Simulation summary

compound, symmetry, method, energy of formation [eV/atom]
hexagonal Rb2Ag2SeTe, No. 187, SCAN+rVV10, -0.74
monoclinic Hf4TaNbC6, No. 12, r²SCAN+rVV10+SOC, -1.04
CaLa2Cu, R-3m, r²SCAN, 0.07
tetragonal AuGa, No. 141, r²SCAN-L, 0.00